Calculated properties

| crystal | system | method | harmonic vibrational frequency (64-site supercell, single k-point) [cm⁻¹] |
|---|---|---|---|
| alpha-germanium | substitutional arsenic complexed with substitutional aluminum (AsGe–AlGe), at the measured lattice, charge 0, C3v symmetry, local vibrational mode: the highest of 2, 2-fold degenerate | PBEsol | 377 |